Compound; Case; Theory; Remark; Result
O-deficient site (V_O) with added N close to the a-HfO2/a-InGaZn4O7 interface; 2.7 Å into the a-InGaZn4O7 from interface 1; hybrid DFT (HSE06); "one site in one model; a metastable level; the glass itself may hold the carrier; this method missed its lab check"; +1/0 trap level above the valence band edge of amorphous InGaZn4O7 1.50 eV
interstitial O near the a-Al2O3/a-InGaZn4O7 interface; amorphous Al2O3 layer, 2.3 Å away from interface 2, bonded to 3 aluminum atom(s) when the charge is 0 and 3 when it is -2; hybrid DFT (HSE06); "one site in one model; a metastable level; the defect moves or rebonds away from this site; not converged with the cell's size; this method missed its lab check"; "0/-1 trap level above the valence band edge of amorphous InGaZn4O7 1.86 eV; depth of the (0/-1) defect level below the conduction band edge of amorphous InGaZn4O7 0.61 eV; 0/-1 trap level above the valence band edge of amorphous Al2O3 1.83 eV; depth of the (0/-1) defect level below the conduction band edge of amorphous Al2O3 3.60 eV; -1/-2 trap level above the valence band edge of amorphous InGaZn4O7 1.41 eV; depth of the (-1/-2) defect level below the conduction band edge of amorphous InGaZn4O7 1.06 eV"